DFT results

PBEsol on HSE06 geometries predicts that the C_Si-N_C associate in 4H-SiC (4H polytype, charge 0, spin 1/2, on the hexagonal site of C and the quasi-cubic site of Si, about Cs symmetry, nucleus: C with 1 C at 1.57 Å and 3 Si at 1.90 to 1.95 Å, 1.57 Å from the atom with the most spin, mean of 2 alike) has a carbon-13 contact hyperfine coupling of -12.5 MHz, an anisotropic ¹³C HFC A_aniso (A∥ = A_iso + 2A_aniso) of 2.53 MHz and a spin density integrated over the atom's Voronoi cell of 0.029 electrons.
PBEsol on HSE06 geometries predicts that the Mg_C-Vac_C associate in cubic diamond (C) (charge +1, spin 3/2, about C2h symmetry, nucleus: C with 4 C at 1.53 to 1.55 Å, 2.4 Å from the atom with the most spin, mean of 2 alike) (remark: a state with opposed spins is lower; the ground state is unsure; not a gapped ground state in this method) has a carbon-13 contact hyperfine coupling of 7.37 MHz, an anisotropic ¹³C HFC A_aniso (A∥ = A_iso + 2A_aniso) of 1.57 MHz and a spin density integrated over the atom's Voronoi cell of 0.034 electrons.